Relaxed structures from a DFT study of an ordered monolayer of the thiol C11H24OS (R-SH → RS* + H*, R = 11-hydroxyundecyl, H* on a surface anion) on bare rutile SnO2(110)

They can include metastable forms, forms that only their symmetry keeps from distorting, and reference structures, such as a clean host or a free molecule. Many lattices were held, and may come from another functional. Learned potentials proposed many of the starting structures, and made any amorphous part.

A slab (11 C, 24 H, 33 O, 1 S and 16 Sn atoms), relaxed in rev-vdW-DF2 with the first 24 atoms held:
85
Lattice="5.2423 3.6658 0 -3.8451 5.4987 0 0 0 48" pbc="T T F"
O 0.697 4.582 1
O 3.318 6.415 1
Sn -0.614 3.666 2.164
Sn 2.007 5.498 2.164
O 0.594 1.937 2.285
O 3.216 3.77 2.285
O -1.823 5.394 2.286
O 0.799 7.226 2.286
Sn 2.619 1.833 2.57
Sn 5.24 3.666 2.57
O 0.697 4.582 3.616
O 3.318 6.415 3.616
O 2.619 1.833 4.556
O 5.24 3.666 4.556
Sn 0.696 4.582 5.634
Sn 3.317 6.415 5.634
O 0.139 2.589 5.745
O 2.76 4.421 5.745
O -1.367 4.743 5.744
O 1.254 6.576 5.744
Sn 1.308 0.917 5.898
Sn 3.93 2.749 5.898
O 2.619 1.833 7.166
O 5.24 3.666 7.166
O 0.713 4.557 7.765
O 3.338 6.388 7.761
Sn -0.624 3.641 9.08
O -1.794 5.328 9.148
Sn 2.032 5.501 9.076
O 0.849 7.177 9.142
O 0.566 1.971 9.232
O 3.192 3.809 9.232
Sn -1.211 7.309 9.24
Sn 1.404 9.15 9.29
O 0.669 4.625 10.365
O 3.303 6.431 10.495
O -1.144 7.216 11.269
O 1.447 9.077 11.379
Sn 0.712 4.564 12.348
O 0.192 2.601 12.459
O 2.729 4.377 12.516
Sn -1.885 2.703 12.652
O -1.291 4.702 12.734
Sn -2.476 6.41 12.684
O 1.269 6.491 12.725
Sn 0.062 8.176 12.703
O 2.576 1.87 13.967
O 1.4 9.152 14.019
H 4.744 4.348 14.577
H 0.299 3.662 14.978
S 3.53 5.946 15.121
H -1.72 5.22 15.455
C -0.472 3.484 15.752
H 0.593 6.069 15.86
C -1.101 4.775 16.251
H 2.495 2.006 16.476
H 0.053 2.955 16.567
C -0.062 5.798 16.71
H 0.931 8.421 16.893
H -1.791 4.534 17.08
C -0.713 7.064 17.266
H 0.6 5.348 17.476
H 2.841 4.328 17.602
C 0.294 8.107 17.743
H -1.38 6.8 18.109
H -0.033 1.434 18.172
C 3.467 3.828 18.368
H 0.977 7.649 18.486
H 3.172 6.54 18.635
C -0.784 1.17 18.944
H 2.786 3.49 19.171
H 0.251 3.732 19.159
C -1.46 2.442 19.452
H -1.783 5.185 19.558
H -0.217 0.697 19.768
C -0.48 3.501 19.957
H 0.514 6.093 20.016
H 3.071 5.846 20.258
C -1.176 4.791 20.392
H 0.113 3.088 20.795
C -0.194 5.869 20.83
O -0.826 7.127 21.132
H -1.882 4.574 21.219
H 0.403 5.517 21.696
H -1.499 6.969 21.82

A slab (11 C, 24 H, 33 O, 1 S and 16 Sn atoms), relaxed in rev-vdW-DF2 with the first 24 atoms held:
85
Lattice="-6.4663 3.6658 0 -5.2423 -3.6658 0 0 0 48" pbc="T T F"
O -7.167 -0.917 1
O -4.546 0.916 1
Sn -5.856 0 2.164
Sn -3.235 1.833 2.164
O -4.648 -1.729 2.285
O -9.686 -0.105 2.286
O -2.027 0.104 2.285
O -7.065 1.728 2.286
Sn -2.623 -1.833 2.57
Sn -0.002 0 2.57
O -7.167 -0.917 3.616
O -4.546 0.916 3.616
O -2.624 -1.833 4.556
O -0.003 0 4.556
Sn -7.167 -0.917 5.634
Sn -4.546 0.916 5.634
O -5.103 -1.077 5.745
O -9.231 -0.756 5.744
O -2.482 0.756 5.745
O -6.61 1.077 5.744
Sn -3.934 -2.749 5.898
Sn -1.313 -0.916 5.898
O -2.623 -1.833 7.166
O -0.002 0 7.166
O -7.148 -0.942 7.763
O -4.537 0.906 7.765
Sn -5.83 0.002 9.077
Sn -3.245 1.811 9.078
O -4.667 -1.688 9.219
O -9.642 -0.16 9.154
O -2.058 0.138 9.218
O -7.027 1.668 9.152
Sn -6.458 3.651 9.245
Sn -9.077 1.816 9.281
O -7.181 -0.893 10.36
O -4.557 0.934 10.503
O -6.408 3.571 11.278
O -9.046 1.773 11.363
Sn -7.135 -0.952 12.339
O -5.126 -1.111 12.532
O -2.43 0.772 12.541
O -9.13 -0.77 12.696
Sn -10.416 0.857 12.687
Sn -4.523 0.902 12.67
O -6.628 0.975 12.73
Sn -7.723 2.735 12.697
O -2.663 -1.796 14.018
O -6.442 3.625 13.962
H -3.198 -1.114 14.558
H -8.317 -0.263 15.04
S -4.417 0.473 15.137
H -2.077 1.157 15.368
C -3.02 1.406 15.886
C -8.467 -0.754 16.017
H -7.254 1.755 16.024
H -9.515 -0.538 16.292
H -6.478 -0.477 16.84
H -2.951 0.945 16.888
H -5.178 -3.417 17.021
C -7.51 -0.133 17.038
C -7.538 1.396 17.03
H -8.574 1.749 17.208
H -5.563 1.672 17.857
H -7.77 -0.51 18.049
C -6.623 3.552 18.045
H -4.282 -1.221 18.057
C -6.595 2.023 18.056
H -1.185 0.23 18.274
H -9.862 0.207 18.796
C -10.894 0.521 19.041
C -4.497 -1.617 19.071
H -3.466 0.944 19.094
H -6.844 1.66 19.074
H -5.533 -1.302 19.304
H -2.505 -1.287 19.85
C -3.544 -0.982 20.084
H -11.091 0.125 20.056
C -3.637 0.545 20.115
H -7.83 -0.715 20.177
H -4.656 0.858 20.405
H -1.603 0.866 20.802
H -3.76 -1.385 21.09
O -7.963 -1.044 21.086
C -2.632 1.188 21.063
H -2.822 0.87 22.1
